DFT results

MgPtRhY [F-43m, cubic] by r²SCAN (remark: elastically unstable) → single-crystal elastic constant C11 93.6 GPa, single-crystal elastic constant C12 136 GPa, single-crystal elastic constant C44 47.8 GPa
K4MgNp3O12 [Im-3m, cubic] by r²SCAN shifted to the HSE06 gap → absorption threshold for vertical transitions at α = 10 μm⁻¹ 4.54 eV, coefficient of direct absorption for 589 nm light 0.00 per μm, photovoltaic efficiency limit of a 0.5 μm film from direct optical transitions 0.0 %
SrFe4Al8 [I4/mmm] by r²SCAN → (ρλ)_max (worst transport axis) 20.2 ×10⁻¹⁶ Ω m², spin polarization P of the electric current 12 %
Fe2MnNi [I4/mmm, tetragonal] by r²SCAN → DOS at the Fermi level 0.64 per eV per atom
Br4CuRbTl [P21, monoclinic] by r²SCAN+U+rVV10 → distance between the nearest copper and bromine atoms 2.35 Å, distance between the nearest thallium and bromine atoms 3.30 Å, distance between the nearest rubidium and bromine atoms 3.35 Å
Hf2SbZr [Cmcm, orthorhombic], antimony-121 Mössbauer spectra by r²SCAN → isomeric shift of Sb referred to InSb 2.40 mm/s, Sb Mössbauer quadrupole coupling constant e²qQ 1.96 mm/s, Sb-site Vzz -4.47 ×10²¹ V/m², η of the EFG at Sb 0.23
AlTe [R-3m] by r²SCAN+rVV10 shifted to the HSE06 gap → long-wavelength refractive index 2.73, ion-clamped dielectric constant 7.48, n at 589 nm 3.03, birefringence Δn at long wavelengths 0.143, birefringence at 589 nm 0.112, absorption threshold for vertical transitions at α = 1 μm⁻¹ 2.63 eV
Al2HfSc [Cmmm, orthorhombic] by r²SCAN → (ρλ)_max (worst transport axis) 15.1 ×10⁻¹⁶ Ω m²